Calculated properties

AuAg12Sn3 [Amm2, no. 38], neutral silver vacancy defect (site 4 of 7), 32-atom host supercell / HISS / N(E) within ~0.4 eV of E_F: 0.247 states/eV per atom
La2RhNiB2N2 [P-4m2, no. 115], substitutional aluminum impurity at the boron site, x_Al = 12.5% / PBEsol+DMFT / largest local d moment surviving at long times in the paramagnet: 0.051 μB / max. d-shell μ_inst: 1.224 μB
Mg3VO4 [P2/c, no. 13], neutral interstitial lithium atom, 32-atom host supercell / BEEF-vdW / calculated HOMO-LUMO energy gap ΔE_HL: 0.000 eV
Cs2NaTlF6 [Fm-3m], O substituting for F, 16.7% O / SCAN / total spin magnetic moment of the cell: 1 μB / maximum spin magnetic moment on a single atom: 0.811 μB
FrGaS2(100) surface [C2/c, no. 15], thickness t = 10.3 Å / HSE06 / specific surface energy: 0.2 J m⁻²
ScAg2InO4(10-10) surface [P-3m1, no. 164], thickness t = 11.2 Å / HSE06 / calculated band gap: 2.0 eV
211 MAX phase V2AlC, neutral interstitial nitrogen atom, 32-atom supercell, elemental reference states / PBEsol (remark: doubtful: two programs disagree under PBEsol) / E_form: -0.7 eV
Ta5B2Ge [Fmmm, no. 69], substitutional zirconium impurity at the tantalum site (4-fold site), 1 out of 20 / HSE06 / N(E) within ~0.4 eV of E_F: 0.293 states/eV per atom